Formula  Symmetry  System  Theory  Ionization energy [eV]  experiment
Ti4O5N2  P-1  (10-2) surface  r2SCAN meta-GGA  6.91  -
rhombohedral InNbO3  R-3  (0001) surface  r2SCAN meta-GGA  4.64  -
NaBiSe2  R-3m  (10-14) surface  r²SCAN+rVV10  5.03  -
orthorhombic Rb2PdP2  Cmcm  (0 1 0) surface  r²SCAN+rVV10  1.60  -
monoclinic Bi8TiF6  P2_1/m  (1 1 -1) surface  r2SCAN meta-GGA  4.65  -
tetragonal Zn2AuAlTe4  I-42m  (1 0 2) surface  r2SCAN meta-GGA  5.30  -
monoclinic NbSe2I2  C2/m  (0 0 1) surface  r²SCAN+rVV10  5.42  -
rhombohedral CdGeS2  R-3m  (11-26) surface  r²SCAN+rVV10  5.20  -
rhombohedral MgIn2Te4  R-3m  (0001) surface  r²SCAN+rVV10  4.96  -
orthorhombic Zn3P4S  Pna2_1  (1 0 0) surface  r2SCAN meta-GGA  5.20  -
rhombohedral GaS  R-3m  (0001) surface  r²SCAN+rVV10  6.13  GaS (P63/mmc): ionisation energy = 6.5 eV
orthorhombic GeO2  Pbcn  (1 1 0) surface  r2SCAN meta-GGA  7.78  -
monoclinic K2Hf3O6(O2)  C2/m  (1 0 0) surface  r2SCAN meta-GGA  3.27  -
triclinic BaLa2Hf(BO3)4  P-1  (0 1 -1) surface  r2SCAN meta-GGA  6.13  -
monoclinic Sc2S3  C2/m  (1 0 0) surface  r2SCAN meta-GGA  6.72  -
Na4GaAlTa2O10  Pmc21  (010) surface  r2SCAN meta-GGA  6.09  -
α-BeH2  -  (1 1 0) surface  r2SCAN meta-GGA  7.69  -
monoclinic Rb2HfO3  P2_1/m  (1 0 -1) surface  r2SCAN meta-GGA  3.79  -
trigonal Pb4La4Ti7O24  P-3  (0001) surface  r2SCAN meta-GGA  5.08  -
spinel CdAl2O4  Fd-3m  (311) surface  r2SCAN meta-GGA  5.92  -
monoclinic In2TiS5  C2/m  (1 3 1) surface  r²SCAN+rVV10  6.58  -
BaLa2Se2F4  I4/mmm  (001) surface  r2SCAN meta-GGA  5.50  -
orthorhombic LiRhGeO4  Imma  (1 0 1) surface  r2SCAN meta-GGA  5.50  -
PbZrO3  P4/nmm  (001) surface  r2SCAN meta-GGA  4.88  -